Computed values

crystal & symmetry & case & method & remark & surface energy σ [J/m2] \\
\hline
ordered PdGe$_{0.5}$Si$_{0.5}$ & Pmn2$_1$ & (100) face, thickness t = 3.5 Å & GGA-PBE & doubtful: it includes the strain energy of another functional's geometry & 1.20 \\
Heusler FeCo$_2$In & Fm$\bar{3}$m & (110) face, thickness t = 6.2 Å & PET-OMat-S (machine-learned potential) & - & 1.59 \\
LaTaO$_4$ & P2/c & (010) face, thickness t = 5.7 Å & GGA-PBEsol & - & 0.60 \\
La$_2$ScInO$_6$ & P2$_1$/c & (010) face, thickness t = 11.7 Å & WC & doubtful: it includes the strain energy of another functional's geometry & 1.19 \\
SbAs & R3m & (11$\bar{2}$0) face, thickness t = 6.1 Å & r²SCAN & - & 0.51 \\
CoNiGeSi & Pmn2$_1$ & (010) face, thickness t = 5.3 Å & r²SCAN & doubtful: it includes the strain energy of another functional's geometry & 2.24 \\
InAlPAs & P3m1 & (11-20) surface, 8.2 Å film & PET-OMat-S (machine-learned potential) & - & 0.45 \\
CdHgSTe & R3m & (11$\bar{2}$0) face, thickness t = 6.6 Å & GGA-PBEsol & - & 0.24 \\